{"formula": "Al4 Co1 Ni3 Si4", "sg": "No. 8", "case": "2:2 superlattice", "xc": "MACE-MPA-0 (machine-learned potential)", "volume [Å³/atom]": 14.0}
{"formula": "Li2 S1 Se1 V1", "sg": "No. 35", "case": "2:2 superlattice", "xc": "DFT-PBEsol", "volume [Å³/atom]": 18.2}
{"formula": "MoWGe2Si2", "sg": "P4mm", "case": "1 + 1 superlattice", "xc": "DFT-PBE", "density of states within about 0.4 eV of the Fermi level [states/eV per atom]": 0.203}
{"formula": "BiSbSe3", "case": "sheet", "xc": "SevenNet-l3i5+D3(BJ) (machine-learned potential)", "formation energy [eV/atom]": -0.27}